We ran PBEsol on rescaled r2SCAN geometries on the C-H interstitial pair in Ru [P63/mmc, No. 194] (96-site supercell, C–H distance 2.74 Å, 2 shared host neighbors, C coordinated by 6 Ru and H by 6 Ru) (remark: not checked against measurements) and found that its binding energy Eb (positive values indicate an attractive interaction) is -0.059 eV. When the pair of substitutional Ge on the Si site and off-centre substitutional O on the Ni site in NiSi [Pnma, No. 62] (MnP-type lattice, 96-site simulation cell, pair at r = 4.56 Å, nominal site separation 3.48 Å, coordination shells share no host atoms, 3 Si around O) is calculated with DFT (r2SCAN) (remark: not checked against measurements; may include binding to the vacancy beside O), the binding energy Eb (positive values indicate an attractive interaction) is -0.021 eV. We ran RPBE on rescaled r2SCAN geometries on a pair of substitutional tungsten (replacing molybdenum) and interstitial oxygen atoms in Mo [Im-3m, No. 229] (separated by 2.05 Å, 2 host atoms adjacent to both, 3 Mo around O, 108-site supercell) (remark: not checked against measurements) and found that its binding energy Eb (positive values indicate an attractive interaction) is -0.102 eV. We ran RPBE on rescaled r2SCAN geometries on the Al-Mo pair (Al on Cu's site and Mo on Cu's site) in Cu [Fm-3m] (108-site supercell, 4.42 Å apart, on lattice sites 4.37 Å apart, sharing 2 host neighbours) (remark: the same calculation in r2SCAN missed its lab check on indium's pairs in Cu and Ag) and found that its binding energy Eb (positive values indicate an attractive interaction) is 0.065 eV.